First-principles data

At the r2SCAN+rVV10 level, a surface Mo atom (bonded to H and 10 Mo, and to C of the adsorbate; level with the adsorbate-free surface's top heavy atom) beside intact adsorbed MgCp2 on bare Mo(110) surface (at a coverage of 0.89/nm²) (remark: partly dissociated, with a bond stretched by over 18%) shows a Mo-H bond distance of 1.96 angstrom, a minimum Mo–Mo bond length of 2.62 angstrom, a maximum Mo–Mo bond length of 3.17 angstrom and a molybdenum–carbon bond distance to the adsorbate of 2.35 angstrom.